Calculations on a vacancy–Zr defect pair (V_Al–Zr_Al) in wurtzite AlN (charge +1, spin 3/2, about Cs symmetry, nucleus: N with 3 Al at 1.87 to 1.89 Å, with the most spin, mean of 2 alike) with r²SCAN on HSE06 geometries (remark: the ground state is unsure; in a test radical the isotropic part was over 25% off the all-electron value) yield an isotropic ¹⁴N hyperfine coupling a of 16.9 MHz and an axial ¹⁴N hyperfine coupling b (A∥ = a + 2b) of 12.3 MHz. With DD-PBE0 on HSE06 geometries, we obtain for a Ge–Ca defect pair (Ge_Ga–Ca_Ga) in wurtzite GaN (charge +1, spin 1/2, about C1 symmetry, nucleus: N with 4 Ga at 1.92 to 1.96 Å, 2.88 Å from the atom with the most spin) an isotropic ¹⁴N hyperfine coupling a of 3.52 MHz, an axial ¹⁴N hyperfine coupling b (A∥ = a + 2b) of 3.68 MHz, a quadrupole coupling eQVzz/h of ¹⁴N of 0.31 MHz and a net spin on the atom (in its Voronoi cell) of 0.066 electrons.